DFT results

MgHf2Ni4Al (P-3m1) by SevenNet-l3i5 (machine-learned potential) → formation energy per atom -0.48 eV/atom
CoNi2Al4 (C2/m), (100) facet, t_film = 8.7 Å by DFT-PBEsol → DOS within ~0.2 eV of E_F 0.383 states/eV per atom